SrLaSbTe in R3m was studied in r²SCAN+rVV10, where its gap slope with pressure equals -60.9 meV/GPa, its computed gap slope with log volume equals 2.68 eV, its computed least direct gap slope with log volume equals 2.33 eV and its hydrostatic bulk modulus equals 44.0 GPa.

Within r2SCAN, Ag1 O6 Ru1 Te1 in P3̄1c, no. 163 is found to have a gap slope with pressure of -49.8 meV/GPa, a computed gap slope with log volume of 3.15 eV, a computed least direct gap slope with log volume of 3.19 eV, a log moment slope with log volume of 0.52 and a hydrostatic bulk modulus of 63.3 GPa.

Within r2SCAN, Eu3GaO6 in Cmc21 is found to have a gap slope with pressure of 3.9 meV/GPa, a computed gap slope with log volume of -0.52 eV, a computed least direct gap slope with log volume of -0.48 eV, a log moment slope with log volume of 0.14 and a hydrostatic bulk modulus of 132 GPa.

CoTaNbO6 in P42nm was studied in r²SCAN+U, where its gap slope with pressure equals -7.5 meV/GPa, its computed gap slope with log volume equals 1.50 eV, its computed least direct gap slope with log volume equals 0.85 eV, its log moment slope with log volume equals 0.08 and its hydrostatic bulk modulus equals 200 GPa.